Calculated properties

With HSE06//r²SCAN+rVV10, we obtain for the reaction HF(g) → HF(surface, split or whole) on clean (110) surface of InP following HF adsorption to a coverage of 0.7 molecules/nm² (lateral cell area of 1.47 nm²) (remark: r2SCAN+rVV10 missed its lab check on metals) an avg. reaction energy, zero to current coverage of -0.72 eV.
Calculations on the reaction 1/2 F2(g) → F(surface) on initially bare Al(111), after adsorbing 10.9 F per nm² (0.83 nm² cell) with r²SCAN+rVV10 (remark: this method missed its lab check; a rebuilt layer, which a real surface needn't reach) yield an avg. reaction energy, zero to current coverage of -4.66 eV and a coverage-averaged reaction energy, 7.3 nm⁻² → this coverage of -4.81 eV.
With RPBE//r²SCAN+rVV10, we obtain for the reaction 1/2 H2(g) → H(surface) on initially bare CoSi2(111), ending in a Si-Co-Si trilayer, after adsorbing 8.2 H per nm² (lateral cell area of 1.10 nm²) (remark: not checked against measurements) an avg. reaction energy, zero to current coverage of -0.28 eV and a coverage-averaged reaction energy, 3.6 nm⁻² → this coverage of -0.19 eV.
With rev-vdW-DF2//r²SCAN+rVV10, we obtain for the reaction HF(g) → HF(surface, split or whole) on hydroxylated α-Al2O3(0001), with 15.3 bridging OH per nm², after adsorbing 0.7 HF per nm² (1.37 nm² cell) (remark: not checked against measurements; a rebuilt layer, which a real surface needn't reach) an avg. reaction energy, zero to current coverage of -1.29 eV.
Calculations on the reaction HCl(g) → Cl(surface) + 1/2 H2(g) on TiN(111), with a full layer of O in the places of the next N, after adsorbing 19.4 Cl per nm² (lateral cell area of 0.93 nm²) with rev-vdW-DF2//r²SCAN+rVV10 (remark: not checked against measurements; a rebuilt layer, which a real surface needn't reach) yield an avg. reaction energy, zero to current coverage of -0.20 eV.
With r²SCAN+rVV10, we obtain for the reaction Cl(g) → Cl(surface) on initially bare Pt(110), after adsorbing 2.3 Cl per nm² (0.87 nm² cell) (remark: this method missed its lab check; its electronic state is in doubt; r2SCAN+rVV10's magnetism here may be an artefact) an avg. reaction energy, zero to current coverage of -3.50 eV.
With RPBE//r²SCAN+rVV10, we obtain for the reaction NH3(g) → N(surface) + 3/2 H2(g) on NiAl(110) surface carrying 17.3 adsorbed nitrogen atoms per nm², with no adsorbates beforehand (lateral cell area of 0.92 nm²) (remark: r2SCAN+rVV10 missed its lab check; a rebuilt layer, which a real surface needn't reach) an avg. reaction energy, zero to current coverage of 0.87 eV.
With r²SCAN+rVV10, we obtain for the reaction HF(g) → HF(surface, split or whole) on Si3N4(10-10) (β phase, clean surface + 0.8 adsorbed HF per nm²) (lateral cell area of 1.32 nm²) (remark: not checked against measurements; a rebuilt layer, which a real surface needn't reach) an avg. reaction energy, zero to current coverage of -4.78 eV.
With RPBE//r²SCAN+rVV10, we obtain for the reaction 1/2 Cl2(g) → Cl(surface) on Cl/Mo(110) with 4.8 Cl atoms nm⁻² adsorbed on the originally clean surface (lateral cell area of 0.84 nm²) (remark: r2SCAN+rVV10 missed its lab check) an avg. reaction energy, zero to current coverage of -2.52 eV and a coverage-averaged reaction energy, 3.6 nm⁻² → this coverage of -2.41 eV.
With rev-vdW-DF2//r²SCAN+rVV10, we obtain for the reaction OH(surface) + 1/2 Br2(g) → Br(surface) + 1/2 O2(g) + 1/2 H2(g) on hydroxylated monoclinic HfO2(001), with 7.6 bridging OH per nm², after replacing 1.9 OH per nm² by Br (lateral cell area of 1.05 nm²) (remark: not checked against measurements) an avg. reaction energy, zero to current coverage of 1.98 eV.
Calculations on the reaction HI(g) → I(surface) + 1/2 H2(g) on I/Cu(111) with 6.1 I atoms nm⁻² adsorbed on the originally clean surface (lateral cell area of 0.66 nm²) with RPBE//r²SCAN+rVV10 (remark: r2SCAN+rVV10 missed its lab check) yield an avg. reaction energy, zero to current coverage of -1.07 eV.
Calculations on the reaction HF(g) → HF(surface, split or whole) on AlN(10-10), with one NH2 on each top Al and one H on each top N, after adsorbing 1.1 HF per nm² (lateral cell area of 0.93 nm²) with HSE06//r²SCAN+rVV10 (remark: not checked against measurements) yield an avg. reaction energy, zero to current coverage of -1.67 eV.
With rev-vdW-DF2//r²SCAN+rVV10, we obtain for the reaction HBr(g) → HBr(surface, split or whole) on clean (100) surface of MgO following HBr adsorption to a coverage of 8.5 molecules/nm² (lateral cell area of 1.41 nm²) (remark: not checked against measurements; a rebuilt layer, which a real surface needn't reach) an avg. reaction energy, zero to current coverage of -1.14 eV and a coverage-averaged reaction energy, 5.7 nm⁻² → this coverage of -1.08 eV.
With HSE06//r²SCAN+rVV10, we obtain for the reaction H(surface) + 1/2 Br2(g) → Br(surface) + 1/2 H2(g) on silicon (100)-(2×1) with a single hydrogen on each dimer atom, after 0.8 H per nm² are replaced by bromine (lateral cell area of 1.18 nm²) (remark: r2SCAN+rVV10 missed its lab check on metals) an avg. reaction energy, zero to current coverage of -1.26 eV.
With RPBE//r²SCAN+rVV10, we obtain for the reaction O(surface) + 2 HF(g) → 2 F(surface) + H2O(g) on F-substituted m-ZrO2(-111), initially bare, with 10.5 O per nm² removed and 2 F added for each (lateral cell area of 1.33 nm²) (remark: not checked against measurements; a rebuilt layer, which a real surface needn't reach) an avg. reaction energy, zero to current coverage of -1.17 eV and a coverage-averaged reaction energy, 6.8 nm⁻² → this coverage of -0.91 eV.
Calculations on the reaction H2O(g) → O(surface) + H2(g) on O-decorated MoS2 single layer, 5.7 O adatoms per nm² (lateral cell area of 1.40 nm²) with RPBE//r²SCAN+rVV10 (remark: not checked against measurements; a rebuilt layer, which a real surface needn't reach) yield an avg. reaction energy, zero to current coverage of 1.61 eV.
With r²SCAN+rVV10, we obtain for the reaction HCl(g) → HCl(surface, split or whole) on OH-bearing a-InGaZnO4 + 1.7 HCl(ads)/nm² in a rearranged geometry (lateral cell area of 1.16 nm²) (remark: not checked against measurements; a rebuilt layer, which a real surface needn't reach; one patch of a glass that a learned potential made) an avg. reaction energy, zero to current coverage of -1.84 eV and a coverage-averaged reaction energy, 0.9 nm⁻² → this coverage of -1.65 eV.
Calculations on the reaction H(g) → H(surface) on RuAl(110) surface carrying 12.0 adsorbed hydrogen atoms per nm², with no adsorbates beforehand (lateral cell area of 1.00 nm²) with RPBE//r²SCAN+rVV10 (remark: r2SCAN+rVV10 missed its lab check; r2SCAN+rVV10's magnetism here may be an artefact) yield an avg. reaction energy, zero to current coverage of -2.74 eV.
With rev-vdW-DF2//r²SCAN+rVV10, we obtain for the reaction 1/2 O2(g) → O(surface) on O/Ru(0001) with 7.9 O atoms nm⁻² adsorbed on the originally clean surface (lateral cell area of 0.76 nm²) (remark: r2SCAN+rVV10 missed its lab check) an avg. reaction energy, zero to current coverage of -2.81 eV and a coverage-averaged reaction energy, 5.3 nm⁻² → this coverage of -2.49 eV.
Calculations on the reaction OH(surface) + 1/2 F2(g) → F(surface) + 1/2 O2(g) + 1/2 H2(g) on hydroxylated (010) face of beta-Ga2O3, originally bearing 5.8 terminal and 5.8 bridging OH per square nanometer, of which 5.8 per square nanometer are replaced by fluorine (lateral cell area of 1.37 nm²) with r²SCAN+rVV10 (remark: not checked against measurements) yield an avg. reaction energy, zero to current coverage of -0.63 eV.
With RPBE//r²SCAN+rVV10, we obtain for the reaction HF(g) → HF(surface, split or whole) on hydroxylated bixbyite In2O3(111), with 3.4 bridging OH per nm², after adsorbing 0.6 HF per nm² (1.78 nm² cell) (remark: not checked against measurements) an avg. reaction energy, zero to current coverage of -0.96 eV.
Calculations on the reaction H(surface) + HBr(g) → Br(surface) + H2(g) on Si0.5Ge0.5(100)-(2×1) with one H per dimer atom, after Br substitution of 3.3 H per nm² (lateral cell area of 1.23 nm²) with HSE06//r²SCAN+rVV10 (remark: r2SCAN+rVV10 missed its lab check on metals; one random arrangement of the alloy) yield an avg. reaction energy, zero to current coverage of -0.71 eV and a coverage-averaged reaction energy, 1.6 nm⁻² → this coverage of -0.70 eV.
Calculations on the reaction HBr(g) → HBr(surface, split or whole) on HBr-covered rutile TiO2(110) (1.7 HBr/nm², initially bare) (lateral cell area of 1.15 nm²) with HSE06//r²SCAN+rVV10 (remark: not checked against measurements; sensitive to the slab's thickness) yield an avg. reaction energy, zero to current coverage of -1.21 eV and a coverage-averaged reaction energy, 0.9 nm⁻² → this coverage of -1.16 eV.
With rev-vdW-DF2//r²SCAN+rVV10, we obtain for the reaction O(surface) + 2 HCl(g) → 2 Cl(surface) + H2O(g) on originally bare RuO2(110) in which 7.7 O per nm² were replaced by 2 Cl apiece (lateral cell area of 1.18 nm²) (remark: not checked against measurements; a rebuilt layer, which a real surface needn't reach; its electronic state is in doubt) an avg. reaction energy, zero to current coverage of -1.08 eV and a coverage-averaged reaction energy, 3.4 nm⁻² → this coverage of -0.25 eV.